{"compound": "Tl2HgS2", "space_group": "P-1", "method": "r2SCAN+rVV10", "formation energy [eV per atom]": -0.31}
{"compound": "tetragonal Bi3Ba4KO", "space_group": "No. 140", "method": "r²SCAN", "formation energy [eV per atom]": -1.48}
{"compound": "orthorhombic NH4AlGeO4", "space_group": "No. 33", "method": "r²SCAN", "formation energy [eV per atom]": -1.53}
{"compound": "rhombohedral SnInS2", "space_group": "No. 166", "method": "PBEsol", "formation energy [eV per atom]": -0.42}
{"compound": "rhombohedral Gd3O3N", "space_group": "No. 160", "method": "r²SCAN", "formation energy [eV per atom]": -3.11}
{"compound": "hexagonal WBeN2", "space_group": "No. 186", "method": "HSE06", "formation energy [eV per atom]": -0.82}
{"compound": "rhombohedral NbAu3Te3Se", "space_group": "No. 160", "method": "r2SCAN+rVV10", "formation energy [eV per atom]": -0.27}
{"compound": "trigonal AlLa2I2", "space_group": "No. 164", "method": "r²SCAN", "formation energy [eV per atom]": -1.13}